First-principles data

* Ti₂AlC [P6₃/mmc], vacancy-assisted platinum migration, substitutional on the Al site, paired with V_Al: DFT-r2SCAN QTAIM charge of Pt in the ground-state configuration -2.38 e, magnetic moment of Pt in the lowest-energy state 0 Bohr magnetons, defect-induced volume change upon relaxation, lowest-energy state -3.3 Å3, minimum Pt-Ti distance in the ground state 2.81 Å, minimum Pt-Al distance in the ground state 2.86 Å
* adsorbate-free Pt(111), surface Pt atom (bonded to 9 Pt, and to Cl and Hf of the adsorbate; 0.1 Å above the adsorbate-free surface's top heavy atom) beside intact adsorbed HfCl4, θ = 0.94 nm⁻²: r²SCAN on r²SCAN+rVV10 geometries net Bader charge of the platinum atom in the ground state -0.06 e, Bader atomic charge q(Pt) in the core-hole final state, hole charge counted 0.01 e
* ZrC [Fm3̄m], vacancy-assisted platinum migration, substitutional on the C site, paired with V_C: DFT-r2SCAN Bader charge on Pt at the saddle point -1.28 e, m_Pt at the TS 0 Bohr magnetons, defect relaxation volume in the saddle-point configuration 24.9 Å3, shortest Pt-C interatomic distance at the saddle point 2.12 Å, shortest Pt-Zr interatomic distance at the saddle point 2.55 Å